Task: estimate the HSE06 hybrid DFT result for B2 NiAl (Pm-3m) (-1% uniaxial strain along [110]).
Answer: lowest optical phonon at the zone centre (negative if imaginary) 288.1 cm⁻¹